In2B3N3P2 [Cm, no. 8], at 5 GPa / PET-OMAD-S (machine-learned potential) / mean atomic volume: 11.2 A^3/atom